{"formula": "orthorhombic Pt1 Rh2", "sg": "Pnma", "xc": "DFT (r2SCAN)", "absorption of a small sphere in water (400 to 700 nm) [μm²/μm³]": 7.1, "absorption of a small sphere in water (700 to 1350 nm) [μm²/μm³]": 1.5}
{"formula": "tetragonal Co2 Mn1 Zn1", "sg": "P4/mmm", "xc": "DFT (r2SCAN)", "absorption of a small sphere in water (400 to 700 nm) [μm²/μm³]": 11, "absorption of a small sphere in water (700 to 1350 nm) [μm²/μm³]": 5.6}
{"formula": "MgAu2Zn2", "sg": "I4/mmm", "xc": "DFT (r2SCAN)", "absorption of a small sphere in water (400 to 700 nm) [μm²/μm³]": 16, "absorption of a small sphere in water (700 to 1350 nm) [μm²/μm³]": 2.6}
{"formula": "MgIn2Sn", "sg": "P4mm", "xc": "DFT (r2SCAN)", "absorption of a small sphere in water (400 to 700 nm) [μm²/μm³]": 4.4, "absorption of a small sphere in water (700 to 1350 nm) [μm²/μm³]": 1.3}